Calculations on a Ta atom occupying an Al lattice site (Ta_Al) in rhombohedral AlLaO3 (space group R-3c) with DD-RSH-CAM yield a nearest-neighbor Ta-O distance (charge state -1) of 2.08 Å and an off-center displacement of Ta (charge state -1) of 0.00 Å. With rev-vdW-DF2//r2SCAN+rVV10, we obtain for the reaction OH(surface) + HCl(g) → Cl(surface) + H2O(g) on hydroxylated α-Al2O3(1-102), with 4.1 terminal OH and 4.1 bridging OH per nm², after replacing 5.8 OH per nm² by Cl (1.22 nm² cell) (remark: not checked against measurements; a rebuilt layer, which a real surface needn't reach; the starting surface has a lower form) a mean energy of reaction for raising the coverage from 2.5 per nm² to this value of 0.35 eV. With HSE06 on r2SCAN geometries, we obtain for a Zn atom (bonded to 4 O; 3.86 Å from the defect) at interstitial H (charge -1; as H on metal; nearest metals Zn at 1.6 Å, In at 2.2 Å, Zn at 2.4 Å, Zn at 3.1 Å and In at 3.3 Å) in a-In-Zn-O (cation ratio In:Zn = 1:2) (remark: such values missed their lab check; a learned potential made the glass; usually not the lowest form at this charge) a ⁶⁷Zn quadrupolar coupling constant C_Q of -30.3 MHz. With r2SCAN+rVV10//rev-vdW-DF2, we obtain for the reaction cyclo[CH2CH2CH2CH2CH]* → cyclo[CH2CH2CH2CHCH]* + H* on Mo/N-terminated β-Mo2N(001) (remark: not checked against measurements) a reaction energy relative to isolated adsorbed species, without coadsorbate interactions of -0.37 eV. Calculations on one N atom replacing one O atom in amorphous In-Ga oxide (In:Ga atomic ratio 1:5) (mean over 3 sites with 1 In + 2 Ga around the defect's anion, Fermi level at the conduction band minimum, against ½N2 and ½O2) with DFT-HSE06 (remark: a learned potential made the glass; not checked against measurements, and a related check on crystals missed) yield a ΔE_f (charge -1) of 3.57 eV. With DFT-r2SCAN, we obtain for a Ga atom (bonded to 4 O; 2.60 Å from the defect) at an O vacancy holding two H (charge 0; as two H on metals; the missing O was bonded to 3 Ga; nearest metals Ga at 1.9 Å, Ga at 2.2 Å, Ga at 2.6 Å, Ga at 2.7 Å and Ga at 2.9 Å) in non-crystalline Ga2O3 (remark: not checked against measurements; a learned potential made the glass; with the core hole its sign may differ) an initial-state ΔBE(Ga 1s) vs. the Ga mean in the defect-free film of 0.08 eV and a Ga 1s binding energy shift in the initial-state approximation, relative to the same atom without the defect of -0.12 eV. With RPBE at r2SCAN's lattice, we obtain for Y on La's site next to interstitial O in hexagonal La2O3 (space group P-3m1) (charge 0, at a 6-fold site of O, C1 symmetry, local vibrational mode: the only one, mainly a stretch of O-O) (remark: its lab check passed, but had no case like this) a wave number within the harmonic approximation of 880 cm⁻¹. Calculations on a Si atom (bonded to 4 O at 1.58 to 1.68 Å; 2.8 Å from the defect's centre; 1.5 Å into the amorphous SiO2 from the SiO2/HfO2 interface nearest the channel's upper face) at an O vacancy (charge +2; 0.6 Å into the amorphous SiO2 from the SiO2/HfO2 interface nearest the channel's upper face) in a stack of HfO2-on-SiO2 dielectric stack on the (110) surface of silicon with HSE06 ΔSCF (remark: atoms' shifts narrowly missed their lab check; one small model of the interface; includes a wider rearrangement of the stack; the frozen core made Si's shifts 12% too large in test molecules; includes this model's interface dipole) yield a Si 2p core-level binding-energy shift ΔE_B from the average peak position inside the pristine silicon of 4.67 eV. With ωB97M-V//ωB97X-D3(BJ), we obtain for gaseous Ni(OH)(hfac)⁻ (doublet, anion of: (hexafluoroacetylacetonato)(hydroxo)nickel) a quartet–doublet electronic energy gap (E_Q − E_D) of 0.15 eV. Calculations on interstitial O in MoN (space group Pnma) (most stable site, O takes a site of N and pushes that atom out, O next to 6 Mo and 4 N, host N displaced off the lattice sites, O taken from O2 gas) with RPBE on rescaled r2SCAN geometries (remark: not checked against measurements; the defect's cell may have distorted, which slightly raises its energy; the lowest interstitial has a host atom off its site, which may take a high barrier to reach; in the undisturbed crystal it would dissolve less, bind to vacancies much more strongly and perhaps move faster) yield a solution energy without ZPE correction of 1.34 eV and a solution energy including r2SCAN zero-point energy of 1.36 eV. With RPBE//r2SCAN+rVV10, we obtain for the reaction Sc(OCH3)* + 2 F* → Sc vacancy + ScF2(OCH3)(g) at a top Sc atom (originally bonded to 6 F) on ScF3(100) at its sixfold site (1.62 nm² cell) (remark: not checked against measurements; includes a rearrangement of the surface; the vacancy's form may be peculiar to r2SCAN+rVV10) an etch product desorption energy of 4.06 eV. Calculations on an N vacancy with added 2 F near the interface of SiO2 on GaN(1-100) (0.5 Å into the GaN from interface 1) with DFT-HSE06 (remark: one site in one model; its depth differs with its charge; this method missed its lab check) yield an E(+1/-1) − E_V, with E_V of GaN of 2.90 eV.